DFT results

When tetragonal Pt2Si (ε = +1.5% along [001], all other strain components zero) is calculated with PBE, the mean distance to the nearest neighbour is 2.504 Å, the shortest distance from Si to its first shell of neighbours is 2.504 Å and the longest distance from Si to its first shell of neighbours is 2.504 Å.
When an isolated sheet of TaS2 (biaxial in-plane strain ε = +1.6%) is calculated with PBEsol, the mean distance to the nearest neighbour is 2.472 Å, the height between the outermost atoms is 3.080 Å, the shortest distance from Ta to its first shell of neighbours is 2.472 Å and the longest distance from Ta to its first shell of neighbours is 2.472 Å.